Calculated properties

HSE06 run on La2PTe [R-3m] finished: formation energy per atom = -1.90 eV/atom
LDA run on MnPd [P4/mmm] finished: density of states N(E) averaged over approximately E_F ± 0.4 eV = 0.604 states/eV per atom, maximum site-projected spin moment = 3.546 μ_B; vs measured: MnPd (CuAuI type, P4/mmm): ordered moment 4.4 μB (for Mn, 298 K, neutron diffraction)
PBEsol run on Ti2CuAg3 [P-6m2] finished: polycrystalline longitudinal elastic wave velocity v_l = 4.800 km s⁻¹, transverse wave speed c_T in a polycrystalline solid = 2.329 km s⁻¹, elastic-constant Debye temperature T_D = 312.1 K
PBEsol run on tetragonal scheelite bismuth orthovanadate [I4_1/a] finished: lowest zone-center optical phonon frequency (negative if imaginary) = 69.74 cm⁻¹
PET-OMat-S (machine-learned potential) run on Na2MnSnSTe3 [Cm] finished: VRH shear modulus G = 6.63 GPa, E_Hill = 17.91 GPa, polycrystalline Poisson's ratio ν (Hill average) = 0.351, polycrystalline longitudinal elastic wave velocity v_l = 2.649 km s⁻¹, transverse wave speed c_T in a polycrystalline solid = 1.269 km s⁻¹, elastic-constant Debye temperature T_D = 133.8 K
r2SCAN run on GeSi8C [R3m], +1.5% isotropic strain within the (10-10) plane (remark: without LO-TO splitting) finished: highest Γ-point phonon frequency = 719 cm⁻¹
PBEsol run on Ta2Zr2VN5 [P-6m2], constrained to the Ta2Nb2VN5 lattice finished: ρ_ab (phonon-limited, 300 K) = 21.46 micro-ohm cm, phonon-induced electrical resistivity in the c direction at 300 K = 81.83 micro-ohm cm, λ = 0.325, electron MFP at 300 K = 6.418 nm
HSE06 run on Ta4C2SiGe [P-6m2] finished: elastic modulus C33 = 366.2 GPa, elastic modulus C44 = 209.3 GPa, polycrystalline Poisson's ratio ν (Hill average) = 0.273, polycrystalline longitudinal elastic wave velocity v_l = 5.600 km s⁻¹, transverse wave speed c_T in a polycrystalline solid = 3.128 km s⁻¹, elastic-constant Debye temperature T_D = 431.6 K